At the DFT (r2SCAN) level, Cd4SeTe3 [No. 121] shows a cell volume per atom of 33.5 Å3/atom.
According to MACE-MPA-0 (machine-learned potential), Ca3LaAl8 [No. 156] (remark: without LO-TO splitting) has a maximum zone-center phonon frequency (no LO-TO splitting) of 290 cm^-1.
At the DFT (PBEsol) level, NbRuNiAl [No. 119] (P = 2 GPa) shows a cell volume per atom of 13.7 Å3/atom.
At the WC level, Rb2AuH [No. 166] shows a lowest optical-branch frequency at the BZ center (negative for an imaginary mode) of 60.68 cm^-1.
According to DFT (LDA), Na2HgSiS4 [No. 121] has a cell volume per atom of 23.1 Å3/atom.
At the DFT (LDA) level, BeCdSe2 [No. 31] shows a conduction-band effective mass of 0.14 m₀.
According to DFT (r2SCAN), SrCaI2Br2 [P-1] has a calculated density of 4.109 g/cm^3, a mean NN distance of 3.090 Å, a unit-cell parameter a of 7.678 Å, a unit-cell edge length b of 7.681 Å, a c-axis lattice parameter of 8.214 Å and a ⟨d_NN⟩ (I site, 3-fold coordination) of 3.238 Å.
At the GW (G0W0 from r2SCAN) level, wurtzite BeTe shows a computed minimum direct energy gap of 3.942 eV. Measurements on BeTe (F-43m) find a smallest direct gap of 4.1 eV (298 K).
At the r2SCAN+D4 level, Ba5CaGa2O2 [No. 139] shows a cell volume per atom of 30.0 Å3/atom.
According to DFT (r2SCAN), NiCo2Si3 [No. 123] has a computed bandgap of 0.00 eV.
At the rVV10 level, SnPtS2Se2 [C2/m] (+1.6% uniaxial strain along [001], other dimensions held) (remark: without LO-TO splitting) shows a maximum zone-center phonon frequency (no LO-TO splitting) of 292 cm^-1.
According to DFT (PBEsol), SrBaSeTe [No. 160] has a conduction-band effective mass of 0.36 m₀.
At the hybrid DFT (HSE06) level, orthorhombic NiGe [No. 62] (biaxial ε_∥ = +1.6%, (010) plane) (remark: doubtful: the k-mesh, or the interpolation on it, may be too coarse; without LO-TO splitting) shows a maximum zone-center phonon frequency (no LO-TO splitting) of 272 cm^-1.
According to MS2, KLaF4 [No. 123] (remark: doubtful: it includes the strain energy of another functional's geometry) has a formation energy from the elements of -3.65 eV per atom.
At the DD-r2SCANH level, SrO2 [No. 205] shows a computed minimum direct energy gap of 6.806 eV.
At the DFT (PBEsol) level, Sr5CaMg2Ag4 [No. 139] shows a formation energy from the elements of -0.17 eV per atom.
At the DFT (PBEsol) level, Cs2CaMgF6 [No. 225] shows a polycrystalline shear modulus in the Voigt-Reuss-Hill approximation of 34.74 GPa, a Young's modulus (Voigt–Reuss–Hill average) of 87.70 GPa, a second-order elastic constant C11 of 108.6 GPa, a second-order elastic constant C12 of 37.87 GPa and a second-order elastic constant C44 of 34.33 GPa.
According to vdW-DF-cx, Rb2BiSbO4 [C2] (+1.5% uniaxial strain along [100]) (remark: doubtful: it relaxed to a cell whose proportions differ from the given one's by over 8%) has a cell volume per atom of 20.3 Å3/atom.
According to hybrid DFT (HSE06), Pb6CdSTe6 [R3m] (+1.5% biaxial strain in the (0001) plane, other dimensions held) has a lowest optical-branch frequency at the BZ center (negative for an imaginary mode) of -36.47 cm^-1.
According to BLYP, TiRhCuAl [No. 216] has a D(E) averaged from about 0.2 eV below to about 0.2 eV above E_F of 0.841 states/eV per atom and an average Fermi velocity of 2.804 10⁵ m/s.
According to hybrid DFT (HSE06), BeZn3S4 [No. 121] has a computed bandgap of 3.92 eV.
According to r2SCAN+D3(BJ), AsS2 [C2/m] (remark: without LO-TO splitting) has a maximum zone-center phonon frequency (no LO-TO splitting) of 489 cm^-1.
According to SevenNet-l3i5+D3(BJ) (machine-learned potential), Cd6S2Te3Se [No. 1] (in the Hg6S2Te3Se lattice) has a lowest optical-branch frequency at the BZ center (negative for an imaginary mode) of 28.18 cm^-1.
According to hybrid DFT (HSE06), CaMg2Al2 [No. 139] has a D(E) averaged from about 0.2 eV below to about 0.2 eV above E_F of 0.372 states/eV per atom.
According to EAM (force field), Cu2AgAl3 [No. 123] (remark: doubtful: it relaxed to a cell whose proportions differ from the given one's by over 8%) has a cell volume per atom of 15.4 Å3/atom.
According to r2SCAN+D3(BJ), Ta2NbSi3C6 [P3m1] has a cell volume per atom of 12.1 Å3/atom.
At the B1WC level, Ba4Te3S [Pm-3m] shows a computed bandgap of 2.53 eV.
At the r2SCAN+rVV10 level, Al4Te2SeS [No. 160] shows a cell volume per atom of 27.1 Å3/atom.
According to vdW-DF2, Sr2CuO2F2 [No. 139] has a cell volume per atom of 15.3 Å3/atom.
According to LDA+U, ilmenite-type ZnSiO3 [R-3] has a computed minimum direct energy gap of 4.427 eV.
According to PET-OMAD-S (machine-learned potential), Nb2Si3C5 [R3m] has a lowest optical-branch frequency at the BZ center (negative for an imaginary mode) of 54.53 cm^-1.
At the DFT (PBEsol) level, RbVOBrCl3 [P1] shows a formation energy from the elements of -1.61 eV per atom.